With r2SCAN, we obtain for Ta3Ir2PdGaAlIn (Pm) (+0.75% uniaxial strain along [001]) a lattice constant a of 7.551 Å, a lattice constant b of 2.923 Å, a lattice constant c of 7.643 Å, a density of 14.16 g/cm³, a mean distance to the nearest neighbour of 2.663 Å and a shortest distance from In to its first shell of neighbours of 2.703 Å.
With r2SCAN, we obtain for copper niobium selenide (I-42m) a lattice constant a of 5.604 Å, a lattice constant c of 11.10 Å, a density of 5.710 g/cm³ and a mean distance to the nearest neighbour of 2.413 Å.
Calculations on HfTi2Cu4Si4 (Imm2) with r2SCAN yield a lattice constant a of 3.832 Å, a lattice constant b of 6.281 Å, a lattice constant c of 12.70 Å, a density of 6.963 g/cm³, a mean distance to the nearest neighbour of 2.416 Å and a shortest distance from Cu to its first shell of neighbours of 2.267 Å.
With r2SCAN, we obtain for CoNiAl2 (Pmma) (+2% (010) biaxial strain) a lattice constant a of 4.122 Å, a lattice constant b of 2.761 Å, a lattice constant c of 8.261 Å, a density of 6.061 g/cm³, a mean distance to the nearest neighbour of 2.467 Å and a shortest distance from Co to its first shell of neighbours of 2.458 Å.
Calculations on Ti2SnPtS8 (P3m1) with r2SCAN+rVV10 yield a lattice constant a of 3.516 Å, a lattice constant c of 22.73 Å, a density of 4.544 g/cm³, a mean distance to the nearest neighbour of 2.452 Å, a shortest distance from Pt to its first shell of neighbours of 2.382 Å and a longest distance from Pt to its first shell of neighbours of 2.384 Å.
With r2SCAN, we obtain for Zr4O2SbS (P-6m2) a lattice constant a of 3.469 Å, a lattice constant c of 12.46 Å, a density of 7.042 g/cm³, a mean distance to the nearest neighbour of 2.429 Å, a shortest distance from Sb to its first shell of neighbours of 2.962 Å and a longest distance from Sb to its first shell of neighbours of 2.962 Å.
Calculations on Mo4Cu3O12 (Im-3) with r2SCAN yield a lattice constant a of 7.441 Å, a density of 6.179 g/cm³ and a mean distance to the nearest neighbour of 1.969 Å.
With HSE06, we obtain for Cu2ZnGeS3Te (P1) (P = 2 GPa) a lattice constant a of 6.674 Å, a lattice constant b of 6.721 Å, a lattice constant c of 7.691 Å, a density of 5.013 g/cm³, a mean distance to the nearest neighbour of 2.307 Å and a shortest distance from Cu to its first shell of neighbours of 2.242 Å.